When a surface O atom (bonded to H and 2 Al, and to Zr of the adsorbate; donating 2 H bonds to O; level with the adsorbate-free surface's top heavy atom; one of 3 alike) beside intact adsorbed ZrCl4 on hydroxylated α-Al2O3(0001) termination with 15.3 μ-OH/nm² (adsorption density 0.73 nm⁻²) is calculated with r2SCAN+rVV10, the d_O-H is 0.98 angstrom, the shortest O–Al bond is 1.89 angstrom, the maximum O–Al bond length is 2.00 angstrom, the O(surface)-Zr(adsorbate) bond distance is 2.28 angstrom and the shortest donated H···O hydrogen-bond length is 2.01 angstrom.

We ran rev-vdW-DF2 on SiHCl3 adsorbed on (112)-oriented, Si-terminated tetragonal MoSi2 after prior adsorption of 12.1 O atoms/nm² (1.24 nm² of surface per periodic cell) (remark: this method missed its lab check on clean surfaces; the surface itself rearranges; the layer has a lower arrangement that the search missed; may include a further rebuilding of the surface) and found that its surface binding energy of the adsorbate, Eb (negative if bound) is -0.52 eV.

When Ca-substituted polar orthorhombic Hf0.5Zr0.5O2 with Ca on 3.12% of cation sites and 1.56% of the O sites vacant to compensate it ((111) epitaxial film, +1% biaxial strain, alloy modeled by one Zr16Hf15CaO63 SQS) is calculated with r2SCAN+rVV10, the mean Bader charge on Ca atoms is 1.58 e, the mean Bader charge on Hf atoms is 2.73 e, the mean Bader charge on Zr atoms is 2.69 e and the mean Bader charge on O atoms is -1.36 e.

When a Ga atom (bonded to 4 O; 3.49 Å from the defect) at an O vacancy (charge +2; the missing O was bonded to 1 In and 2 Ga; nearest metals In at 1.8 Å, Ga at 1.9 Å, Ga at 2.2 Å, Ga at 3.5 Å and Zn at 3.7 Å) in amorphous oxide with a metal composition of In:Ga:Zn = 1:2:1 is calculated with HSE06 on r2SCAN geometries (remark: such values missed their lab check; a learned potential made the glass; includes a lasting rearrangement of the glass), the ⁷¹Ga quadrupole coupling C_Q (eQV_zz/h) is -22.1 MHz.

We ran HSE06 on r2SCAN geometries on an In atom (bonded to 5 O; to 6 O without the defect; 3.15 Å from the defect) at interstitial H (charge +1; as a hydroxyl; nearest metals Ga at 2.4 Å, Zn at 2.5 Å, Ga at 3.1 Å, In at 3.2 Å and Zn at 3.7 Å) in amorphous oxide with a metal composition of In:Ga:Zn = 3:2:1 (remark: such values missed their lab check, which had only other elements; a learned potential made the glass) and found that its ¹¹⁵In quadrupole coupling C_Q (eQV_zz/h) is 250 MHz.

When Si2H6 adsorbed on the α-cristobalite SiO2 (101) surface with 2.4 OSiMe3 nm⁻² and 2.4 OH nm⁻² (not dissociated, surface concentration 0.61E14 cm-2) is calculated with r2SCAN+rVV10 (remark: one of several forms of this termination; some Bader basins are ill defined), the total Bader charge summed over the adsorbate atoms, net of nuclear charge is 0.02 e.

We ran RPBE//rev-vdW-DF2 on Al(CH3)3 adsorbed on Ru(10-15) (remark: the same calculation in rev-vdW-DF2 missed its lab check; some starts fell apart, so it may be short-lived) and found that its surface binding energy of the adsorbate, Eb (negative if bound) is -1.54 eV and its E_form (ref. Al(s), CH4(g), H2(g)) is 0.57 eV.

We ran scalar-relativistic CCSD(T) on the N–Kr pair (neutral atoms, isolated) (lowest state found, E(AB) − E(A) − E(B)) (remark: not checked against measurements) and found that its E_int at R = 0.125 Å is 11778.9 eV, its E_int at R = 0.15 Å is 8481.8 eV, its E_int at R = 0.2 Å is 4895.2 eV, its E_int at R = 0.25 Å is 3158.9 eV, its E_int at R = 0.3 Å is 2133.4 eV and its E_int at R = 0.35 Å is 1461.7 eV.

When an extra Cu atom in porous organosilicate glass (SiCOH) with two methyl groups to three Si (charge +2, Fermi level at mid-gap, mean over cells' lowest sites) is calculated with PBEsol on r2SCAN geometries (remark: not checked against measurements; the glass is a bond-switching model), the incorporation energy with respect to bulk Cu is 5.75 eV and the E_sol (ref. free Cu atom) is 1.68 eV.

When the tetragonal polymorph of ZrO2 (P42/nmc) (-3% biaxial strain relative to the polar phase's (001) plane, lowest-energy orientation for this phase) is calculated with HSE06 on r2SCAN+rVV10 geometries (remark: not checked against measurements), the E_HOMO − E_HOMO(polar Pca2_1 film), anion-aligned is -0.13 eV and the conduction band minimum relative to that of the polar Pca21 film (aligned at the anions) is 0.16 eV.

When a regular Si-Si bond with added F (charge +1; 0.6 Å into the Si from the interface; nearest its centre are Si at 0.6 Å, O at 1.3 Å and O at 1.9 Å) in a stack of atomistic model 3 of SiO2 on the (001) surface of silicon is calculated with PBEsol on HSE06 geometries (remark: atoms' shifts narrowly missed their lab check; one small model of the interface; the passivant doesn't stay bonded at the defect; the named bond stays whole, and another breaks), the initial-state contribution to the defect-induced Si 2p binding-energy shift ΔEB of an individual atom 4.2 Å from the defect center (algebraically higher of 2 distinct shifts at that distance) is 0.65 eV, the mean defect-induced chemical shift of the silicon 2p binding energy (initial state, 2 atoms at 4.3 Å from the defect centre) is 0.27 eV, the initial-state Si 2p binding energy shift due to the defect, for a single atom 4.5 Å from the defect centre is 0.27 eV, the defect-induced O 1s BE shift without final-state effects (one atom 5.3 Å from the defect center, 3rd highest signed value of the 3 site types there) is 0.25 eV, the defect-induced ΔEB(O 1s) (initial state, one atom 5.3 Å from the defect center, 2nd highest of 3 distinct values there) is 0.37 eV and the initial-state ΔBE(O 1s) due to the defect (single atom, highest ΔBE of 3 site types 5.3 Å from defect center) is 0.51 eV.

When Br_P point defect in unsupported 1L black phosphorus is calculated with HSE (remark: such sites, shapes and spins missed their lab check), the net spin magnetic moment (q = 0) is 0.0 μB, the separation between the Br atom and its closest neighbour, P, for q = 0 is 2.24 angstrom, the q_Bader(Br), charge state 0 is -0.35 e, the net spin magnetic moment (q = -1) is 1 μB, the separation between the Br atom and its closest neighbour, P, for q = -1 is 2.44 angstrom and the q_Bader(Br), charge state -1 is -0.43 e.

We ran r²SCAN on Zn incorporated on the Y sublattice (Zn(Y)) in bixbyite yttrium(III) oxide (charge -1, on the Y site with 6 O at 2.28 Å, atom: O with 3 Y at 2.22 to 2.29 Å and 1 Zn at 2.27 Å, 2.3 Å from the defect) and found that its ground-state partial charge on oxygen from Bader analysis is -1.43 e and its change in O Bader charge relative to the perfect crystal is 0.04 e.

When the reaction [CHO2]* + HfCp(NMe2)3 → NMe2* + [CHO2]Hf(C5H5)(NMe2)2* (HfCp(NMe2)3 = (cyclopentadienyl)tris(dimethylamido)hafnium) at a full inhibitor layer of HCOOH (bound by HCOOH → CHO2* + ½ H2; 7.4 per nm²) on W(110) (clean surface) (cell footprint 1.48 nm²) is calculated with r2SCAN+rVV10 (remark: not checked against measurements; from a constrained structure, not a true saddle), the apparent activation energy relative to the separated reactants is 4.40 eV and the activation energy Ea referenced to the adsorbed state is 5.33 eV.

We ran r²SCAN on a Mg–C defect pair (Mg(Si)–C(i)) in 4H-carborundum in P63mc (polytype 4H, defect charge 0, positions: Si (4-fold C coordination, 1.88-1.89 Å) and C (4-fold Si coordination, 1.88-1.90 Å)) (remark: such values missed their lab check) and found that its C 1s initial-state CLS (binding-energy scale, perfect-crystal reference) of one atom at a distance of 3.8 Å from the defect centre is 0.37 eV, its initial-state Si 2p core-level binding-energy shift relative to the perfect crystal, averaged over 2 atoms 3.9 Å from the defect center is -0.24 eV and its C 1s initial-state CLS (binding-energy scale, perfect-crystal reference) of one atom at a distance of 3.9 Å from the defect centre is 0.32 eV.

We ran ωB97X-D3(BJ) on the gas-phase reaction H2O + Si(NH2)(OSiH3)3 → NH3 + Si(OH)(OSiH3)3 (second reactant: a molecular model of an amino group on oxide; surface modeled: silicon oxynitride) and found that its H-N bond length in the first product (bond formed by the reaction) is 1.01 angstrom, its H-N Mayer BO (bond formed, product 1) is 1.00, its distance between the newly bonded Si and O atoms in the second product is 1.63 angstrom, its Mayer bond order of the new Si-O bond in the second product is 1.34 and its Si Hirshfeld charge (reaction site, product 2) is 0.61 e.